{"formula": "TiS3(001) contacted by MgAu(100)", "xc": "r²SCAN+rVV10 with HSE06 band edges", "remark": "this method failed a lab check: a barrier's change between two metals on one substrate", "electron barrier [eV]": 0.36, "hole barrier [eV]": 0.73}
{"formula": "Sn(110) deposited on V2O5(001)", "xc": "r²SCAN+rVV10", "remark": "this method failed a lab check: work of separation", "work of separation [J/m²]": 1.01}
{"formula": "Pb3Cu on amorphous Al2O3", "xc": "r²SCAN with HSE06 band edges", "remark": "a learned potential made the glass; doubtful", "hole barrier [eV]": 4.295}
{"formula": "1L-WSeTe/1L-phosphorene", "xc": "r²SCAN+rVV10 with HSE06 band edges", "remark": "this method failed a lab check: barrier for holes", "hole barrier from the lower sheet into the upper [eV]": -0.643}
{"formula": "1L-PdSe2/1L-PtSSe", "xc": "HSE06 with r²SCAN's spin-orbit shift", "calculated lower sheet's gap [eV]": 2.111, "calculated upper sheet's gap [eV]": 2.252}
{"formula": "Se substituting for Ge or Si at the PtSi(110)/Si0.5Ge0.5(111) interface", "case": "0.63·10¹⁴ at./cm²", "xc": "r²SCAN", "remark": "the Fermi level reaches a band edge; an idealized interface; this method failed its lab check", "shift of the electron barrier (doped less clean) [eV]": -0.01}
{"formula": "I4/mcm CuAl2(110) on P3112 V6C5(10-12)", "xc": "r²SCAN+rVV10", "work of separation [J/m²]": 3.38, "shortest distance across [Å]": 2.00, "contact potential [eV]": 0.92}
{"formula": "In0.125Al0.4375Ga0.4375As/In0.1875Al0.3125Ga0.5P heterojunction, coherently strained to (001)-oriented GaAs", "xc": "HSE06 with spin–orbit coupling", "electron barrier from the first layer into the second [eV]": -0.174, "hole barrier from the first layer into the second [eV]": 0.373, "calculated first layer's gap [eV]": 1.746, "calculated second layer's gap [eV]": 1.946}
{"formula": "NiSi contact on Si(100), with Te segregation", "xc": "r²SCAN", "interface energy [J/m²]": 1.44}
{"formula": "c-BN(110) on top of BaMg2P2(10-11)", "xc": "r²SCAN+rVV10 with HSE06 band edges", "valence offset (film less substrate) [eV]": -3.20, "conduction offset (film less substrate) [eV]": 0.84}
{"formula": "PdCoO2(01-12) deposited on AgAlS2(101)", "xc": "r²SCAN+rVV10", "shortest distance across [Å]": 1.79, "interface dipole [eV]": -0.35}
{"formula": "N in place of Si at the interface of NiSi2(111) on Si(111), type B", "case": "1.95×10¹⁴ per cm²", "xc": "r²SCAN", "remark": "another sort of site lies lower; an idealized interface; this method failed its lab check", "energy relative to the main interface site (in place of Si, in the first atomic layer of Si) [eV]": 0.19, "energy relative to the main interface site (as an interstitial, in the interior of NiSi2) [eV]": 0.04, "energy relative to the main interface site (in place of Si, in the interior of NiSi2) [eV]": 0.83}
{"formula": "Pm-3m SrTiO3(110) on Pnma YScO3(100)", "xc": "r²SCAN+rVV10 with HSE06 band edges", "valence offset (film less substrate) [eV]": 0.27, "conduction offset (film less substrate) [eV]": -2.70}
{"formula": "WC(10-10) deposited on CdTe(100)", "xc": "r²SCAN+rVV10", "shortest distance across [Å]": 2.23, "interface dipole [eV]": 0.08}
{"formula": "Fm-3m Pt(100) on Pnnm RuAs2(101)", "xc": "r²SCAN+rVV10", "remark": "this method failed a lab check: work of separation", "work of separation [J/m²]": 3.47}
{"formula": "ZrO2 with a ReSi3 overlayer", "xc": "r²SCAN with HSE06 band edges", "remark": "a learned potential made the glass; doubtful", "hole barrier [eV]": 4.078}